DFT results

* scheelite-type SrMoO4 [I41/a], (101) surface, ending in Sr over O: r²SCAN surface formation energy 0.65 J m⁻²
* (11-26)-oriented Sc2S3 surface [R-3], terminated by 2 S over ScS: r²SCAN surface formation energy 0.63 J m⁻²
* wurtzite ZnO [P63mc], (21-30) surface, ending in ZnO over ZnO: r²SCAN surface formation energy 1.18 J m⁻²
* (110)-oriented LaB6 surface [Pm-3m], terminated by half a plane of LaB2 over 2 B: r²SCAN surface formation energy 1.97 J m⁻²
* (001)-oriented CaPtGa surface [Pnma], terminated by Ca over Pt: r²SCAN surface formation energy 1.14 J m⁻²
* CdSiN2 [I-42d], (101) surface, ending in half a plane of N over Cd: r²SCAN surface formation energy 2.03 J m⁻²
* (011)-oriented SbAsO4 surface [P2_1/m], terminated by half a plane of O over AsO, half a plane of O and Sb: r2SCAN+rVV10 surface formation energy 0.65 J m⁻²
* (101)-oriented Sr2MnMoO6 surface [I4/m], terminated by half a plane of Mn over O: r2SCAN+U surface formation energy 1.10 J m⁻²
* AgTa2F12 [P-1], (100) surface, ending in F over 2 F: r2SCAN+rVV10 surface formation energy 0.22 J m⁻²
* (010)-oriented Ag2ZnI4 surface [Pmn2_1], terminated by 2 I over Zn: r2SCAN+rVV10 surface formation energy 0.27 J m⁻²
* (001)-oriented Mg3ZnIn2 surface [P4/mmm], terminated by half a plane of Mg over In: r²SCAN surface formation energy 0.77 J m⁻²
* (01-1)-oriented Yb2(C2O4)(HPO3)2·4H2O surface [P-1], terminated by H over OH: r²SCAN surface formation energy 0.31 J m⁻²
* (010)-oriented Ca3MgPd3 surface [Cmcm], terminated by 2 Ca over Pd and 2 Pd: r²SCAN surface formation energy 0.83 J m⁻²
* (101)-oriented LiBeAs surface [P4/nmm], terminated by Li over Be: r²SCAN surface formation energy 0.50 J m⁻²
* (001)-oriented Ag3Rh(PO4)2 surface [C2/m], terminated by half a plane of Ag over O: r²SCAN surface formation energy 0.55 J m⁻²
* Yb2Pb [P63/mmc], (10-10) surface, ending in YbPb over 2 Yb: r²SCAN surface formation energy 0.99 J m⁻²